DFT results

## Al3Ga4As3Sb4 (space group R3m, rhombohedral)
GGA-PBEsol results
mean atomic volume: 26.2 Å^3/atom

## Cd2MgS3 (space group Immm, orthorhombic)
DD-RSH-CAM results
computed minimum vertical band gap: 2.108 eV